Simulation summary

Compound, Space group, Functional, Result
T′-praseodymium cuprate, -, r²SCAN, elastic constant (C11) 252 GPa; elastic constant (C12) 152 GPa; elastic constant (C13) 71.6 GPa; elastic constant (C33) 235 GPa; elastic constant (C44) 46.0 GPa; elastic constant (C66) 121 GPa
Sc4InN2S, "P-6m2, no. 187", r²SCAN, elastic constant (C11) 245 GPa; elastic constant (C12) 68.5 GPa; elastic constant (C13) 61.3 GPa; elastic constant (C33) 243 GPa; elastic constant (C44) 83.4 GPa
PdAuZn6, "P4/mmm, no. 123", r²SCAN, elastic constant (C11) 150 GPa; elastic constant (C12) 117 GPa; elastic constant (C13) 109 GPa; elastic constant (C33) 153 GPa; elastic constant (C44) 57.1 GPa; elastic constant (C66) 62.4 GPa
BaAgF5, "P-1, no. 2", r²SCAN, elastic constant (C11) 55.2 GPa; elastic constant (C12) 31.7 GPa; elastic constant (C13) 23.1 GPa; elastic constant (C22) 44.4 GPa; elastic constant (C23) 31.6 GPa; elastic constant (C33) 79.6 GPa
Zn2SiF8, "C2/m, no. 12", r²SCAN, elastic constant (C44) 25.3 GPa; elastic constant (C55) 15.8 GPa; elastic constant (C66) 18.1 GPa; elastic constant (C15) -14.4 GPa; elastic constant (C25) -3.0 GPa; elastic constant (C35) -3.3 GPa
Sr(PF6)F, "P-1, no. 2", r²SCAN, elastic constant (C11) 80.9 GPa; elastic constant (C12) 22.6 GPa; elastic constant (C13) 9.0 GPa; elastic constant (C22) 65.8 GPa; elastic constant (C23) 39.2 GPa; elastic constant (C33) 49.6 GPa
Ba2RhPtIn4, "Amm2, no. 38", r²SCAN, elastic constant (C44) 23.9 GPa; elastic constant (C55) 26.0 GPa; elastic constant (C66) 46.0 GPa
Ca2CoSbO6, "P21/c, no. 14", r2SCAN+U, elastic constant (C44) 99.2 GPa; elastic constant (C55) 78.3 GPa; elastic constant (C66) -53.3 GPa; elastic constant (C15) -1.5 GPa; elastic constant (C25) -1.0 GPa; elastic constant (C35) 0.9 GPa
Co2ZnGa2, P4/mbm, r²SCAN, elastic constant (C11) 218 GPa; elastic constant (C12) 122 GPa; elastic constant (C13) 118 GPa; elastic constant (C33) 168 GPa; elastic constant (C44) 99.1 GPa; elastic constant (C66) 68.1 GPa
WRuAl, "Cmcm, no. 63", r²SCAN, elastic constant (C11) 429 GPa; elastic constant (C12) 149 GPa; elastic constant (C13) 179 GPa; elastic constant (C22) 419 GPa; elastic constant (C23) 132 GPa; elastic constant (C33) 451 GPa
ScCrC2, "P63/mmc, no. 194", r²SCAN, elastic constant (C11) 342 GPa; elastic constant (C12) 106 GPa; elastic constant (C13) 100 GPa; elastic constant (C33) 417 GPa; elastic constant (C44) 158 GPa
HfNi4Sn, "F-43m, no. 216", r²SCAN, elastic constant (C11) 270 GPa; elastic constant (C12) 147 GPa; elastic constant (C44) 92.0 GPa
Ti3NbO8, "C2/m, no. 12", r2SCAN+U, elastic constant (C11) 298 GPa; elastic constant (C12) 157 GPa; elastic constant (C13) 201 GPa; elastic constant (C22) 412 GPa; elastic constant (C23) 156 GPa; elastic constant (C33) 298 GPa
CrPSe3S, C2/m, r2SCAN+rVV10, elastic constant (C46) -0.7 GPa
Zr2S, "P-3m1, no. 164", r²SCAN, elastic constant (C11) 194 GPa; elastic constant (C12) 80.0 GPa; elastic constant (C13) 99.5 GPa; elastic constant (C33) 201 GPa; elastic constant (C44) 74.7 GPa; elastic constant (C14) -36.6 GPa
KV5Se8, Cm, r²SCAN, elastic constant (C44) 35.7 GPa; elastic constant (C55) 29.1 GPa; elastic constant (C66) 31.1 GPa; elastic constant (C15) 1.3 GPa; elastic constant (C25) 4.6 GPa; elastic constant (C35) 7.7 GPa
Zn2OS, I-42d, r²SCAN, elastic constant (C11) 134 GPa; elastic constant (C12) 92.8 GPa; elastic constant (C13) 94.7 GPa; elastic constant (C33) 141 GPa; elastic constant (C44) 61.6 GPa; elastic constant (C66) 52.4 GPa
Pd5HgP, "P4/mmm, no. 123", r²SCAN, elastic constant (C11) 219 GPa; elastic constant (C12) 167 GPa; elastic constant (C13) 120 GPa; elastic constant (C33) 227 GPa; elastic constant (C44) 42.7 GPa; elastic constant (C66) 93.1 GPa
Ba3Pd4As4, "Pmmm, no. 47", r²SCAN, elastic constant (C11) 123 GPa; elastic constant (C12) 47.4 GPa; elastic constant (C13) 68.6 GPa; elastic constant (C22) 101 GPa; elastic constant (C23) 44.9 GPa; elastic constant (C33) 132 GPa
ZrTi2Sn, "Cmcm, no. 63", r²SCAN, elastic constant (C44) 65.9 GPa; elastic constant (C55) 111 GPa; elastic constant (C66) 66.7 GPa
Ta5Rh4Pt, "P4/mmm, no. 123", r²SCAN, elastic constant (C11) 424 GPa; elastic constant (C12) 152 GPa; elastic constant (C13) 185 GPa; elastic constant (C33) 435 GPa; elastic constant (C44) 122 GPa; elastic constant (C66) 35.4 GPa
La4Rh3Pd, Pmm2, r²SCAN, elastic constant (C44) 36.0 GPa; elastic constant (C55) 13.5 GPa; elastic constant (C66) 16.2 GPa
LaGaC, "C2/m, no. 12", r²SCAN, elastic constant (C44) 52.0 GPa; elastic constant (C55) 57.6 GPa; elastic constant (C66) 49.2 GPa; elastic constant (C15) 31.0 GPa; elastic constant (C25) -9.8 GPa; elastic constant (C35) 3.7 GPa
Mn3Co, "I4/mmm, no. 139", r²SCAN, elastic constant (C11) 202 GPa; elastic constant (C12) 28.7 GPa; elastic constant (C13) 82.5 GPa; elastic constant (C33) 153 GPa; elastic constant (C44) 122 GPa; elastic constant (C66) 56.1 GPa